Compound & Symmetry & Functional & States at the Fermi level per eV per atom of its element (Mn 3d) & States at the Fermi level per eV per atom of its element (Pt 5d) \\
\hline
intermetallic Mg$_2$MnPt$_3$ & Cmmm & r2SCAN & 0.18 & 0.12 \\